NaBa2IO6 (space group Fm-3m) by HSE => calculated band gap 4.45 eV
lithium europium beryllium germanide Li2EuBe2Ge2 (space group #166) by r2SCAN+rVV10 (remark: the magnetic order is undecided) => largest site-resolved magnetic moment 6.75 μ_B, magnetization 0.71 T, magnitude of the spin polarisation of the Fermi-level density of states 78 %, ferromagnetic stabilization energy relative to the lowest competing magnetic order 1 meV per magnetic atom
strontium bismuth tantalum oxide Sr2BiTaO6 (space group #146) by HSE => calculated band gap 4.13 eV
barium gadolinium thorium arsenide Ba3Gd2Th5As10 (space group #166) by r2SCAN+rVV10 => mean atomic volume 29.2 Å³ per atom